Calculated properties

Crystal & Space group & System & Theory & Cell volume per atom [Å³ per atom] \\
\hline
Al1 Bi1 O3 & R-3c, rhombohedral & - & PBEsol+U & 10.7 \\
RbKSb2S4 & C2 & +0.8% biaxial strain in the (001) plane & r²SCAN+SOC & 32.0 \\